Computed values

compound; symmetry; functional; result
WYN3; Ama2, orthorhombic; HSE06; "theoretical least direct gap 2.73 eV; theoretical band gap with spin-orbit coupling 2.50 eV; theoretical least direct gap with spin-orbit coupling 2.72 eV"
C7H4N2O2Se; P21, monoclinic; HSE06; "theoretical least direct gap 2.80 eV; theoretical band gap with spin-orbit coupling 2.69 eV"